First-principles data

compound  space group  system  functional  zero-frequency IPA refractive index n(0)  zero-frequency birefringence at the independent-particle level
BiCuP₂Se₆  R3̄  gap: HSE06, wavelength: 589, thickness: 500  r2SCAN+rVV10 with independent particles and HSE06's gap, at long wavelengths  3.043  0.479